{"formula": "RhCuAl2", "sg": "No. 225", "xc": "PBEsol", "B0 [GPa]": 170}